Simulation summary

| crystal | symmetry | method | remark | formation energy [eV/atom] |
|---|---|---|---|---|
| tetragonal AlCuO2 | P4mm, tetragonal | AM05 | doubtful | -1.29 |
| orthorhombic Cu5IrWTi3 | Amm2, orthorhombic | PBEsol | - | -0.09 |